Simulation summary

compound, space group, system, functional, remark, result
gaseous W(OMe), -, name: methoxotungsten, ωB97X-D3(BJ), a ground state's spin is unsure, W Hirshfeld charge 0.09 e; total Hirshfeld charge of the OCH₃ ligand -0.09 e; net Hirshfeld spin population at the W site 2.93; Hirshfeld spin population on the methoxo ligand 0.07
c-[CCCH₂CHCCCHCH₂]* → CCHCH₂CCCH₂CHC* on Ir(211), -, -, r²SCAN+rVV10//rev-vdW-DF2, not checked against measurements, "reaction energy relative to isolated adsorbed species, without coadsorbate interactions -0.33 eV"
aqueous equilibrium [MoO3(OH)]⁻ + C2H4O3 ⇌ [MoO2(C2H2O3)(OH)(H2O)]⁻, -, "ligand, in any protonation state: glycolate", DLPNO-CCSD(T)/CBS//B3LYP-D4 plus ωB97M-V/SMD solvation with no outer waters, "not checked against measurements, and ωB97M-V/SMD's mean absolute error on binding constants is 8.1 log units", log10(Keq) at T = 25 °C 1.4
amorphous SiO₂ with 4.1 OH/nm², -, "isopropoxodimethylaluminium adsorbed on a full inhibitor layer of acetic acid (bound by AcOH + OH* → C2H3O2* + H2O; 3.4 per nm²), less one molecule per cell,, A = 1.45 nm², P = 10 Pa", transition-state theory on HSE06-D3(BJ)//r²SCAN+rVV10, not checked against measurements; one patch of a glass that a learned potential made; the slab has a lower form; with estimated vibrations, "log10 of the equilibrium fractional coverage of the molecular (non-dissociated) precursor state at 250 °C, ignoring its reactions -3.0"
perovskite BaTiO₃ with 7 Ti replaced by Sn in a supercell of 8 formula units, -, "one quasi-random cell, stress-free, space group Pm-3m", r²SCAN+rVV10, not checked against measurements, maximum displacement d_max of O from its ideal site 0.05 Å
gas-phase reaction [AlH2(SMe)]2 → 2 AlH2(SMe), -, -, a collision-limit estimate on PBE0-D3(BJ), not checked against measurements, upper-limit estimate of log10(k∞ / s⁻¹) at T = 200 °C -2.0; upper-limit estimate of log10(k∞ / s⁻¹) at T = 300 °C 1.7; upper-limit estimate of log10(k∞ / s⁻¹) at T = 400 °C 4.3
fully strained In₀.₅Ga₀.₅P epilayer on GaAs(001), -, model's 40 Ga atoms bonded to four As in the GaAs in a stack, PBEsol on HSE06 geometries, atoms' shifts narrowly missed their lab check; one small model of the interface; the alloy is an ordered stand-in, mean initial-state Ga 2p binding energy shift relative to the average in the GaAs interior 0.00 eV; lowest value of the initial-state Ga 2p core-level shift (CLS) with the mean line inside the GaAs set to zero -0.02 eV; maximum initial-state Ga 2p binding energy with the mean line inside the GaAs taken as zero 0.02 eV
Ti2N, P42/mnm, F migration by the interstitial mechanism, r²SCAN+rVV10 on rescaled r²SCAN geometries, not checked against measurements, diffusion barrier along [001] without ZPE correction 0.15 eV; migration energy Em along [001] including r2SCAN ZPE 0.15 eV